| formula | space group | method | result |
|---|---|---|---|
| Cs₃LaSm₂S₆ | #12 | r2SCAN+rVV10 | nearest neighbours (Sm–S) 2.83 Å; nearest neighbours (La–S) 2.90 Å; nearest neighbours (Cs–S) 3.46 Å |
| CaCr₄C₄ | #87 | DFT (r2SCAN) | nearest neighbours (Cr–C) 1.89 Å; nearest neighbours (Ca–C) 2.66 Å |
| La₃Au₂Ga₉ | #71 | DFT (r2SCAN) | nearest neighbours (Ga–Ga) 2.59 Å; nearest neighbours (Au–Ga) 2.63 Å; nearest neighbours (La–Ga) 3.18 Å |
| Li₂AlRhO₄ | #12 | DFT (r2SCAN) | nearest neighbours (Al–O) 1.91 Å; nearest neighbours (Rh–O) 2.05 Å; nearest neighbours (Li–O) 2.10 Å |
| VMo₂Se₂S₄ | #156 | r2SCAN+rVV10 | nearest neighbours (Mo–S) 2.41 Å; nearest neighbours (V–Se) 2.46 Å |
| Mg₈RhBi₂ | #12 | DFT (r2SCAN) | nearest neighbours (Mg–Rh) 2.63 Å; nearest neighbours (Mg–Bi) 2.98 Å |
| CaInVF6 | P312 | r2SCAN+U | nearest neighbours (V–F) 1.95 Å; nearest neighbours (Ca–F) 2.26 Å; nearest neighbours (In–F) 2.75 Å |
| Rb₃TbEr₂S₆ | #12 | r2SCAN+rVV10 | nearest neighbours (Er–S) 2.73 Å; nearest neighbours (Tb–S) 2.76 Å; nearest neighbours (Rb–S) 3.28 Å |
| CdAl2TeO6 | C2/c | DFT (r2SCAN) | nearest neighbours (Al–O) 1.74 Å; nearest neighbours (Te–O) 1.96 Å; nearest neighbours (Cd–O) 2.20 Å |
| CsAlSiO₄ | #33 | DFT (r2SCAN) | nearest neighbours (Si–O) 1.61 Å; nearest neighbours (Al–O) 1.73 Å; nearest neighbours (Cs–O) 3.11 Å |
| NiPd₅As₄ | #12 | DFT (r2SCAN) | nearest neighbours (Ni–As) 2.40 Å; nearest neighbours (Pd–As) 2.45 Å |
| SrY₄Au₅ | #123 | DFT (r2SCAN) | nearest neighbours (Y–Au) 3.01 Å; nearest neighbours (Sr–Au) 3.37 Å |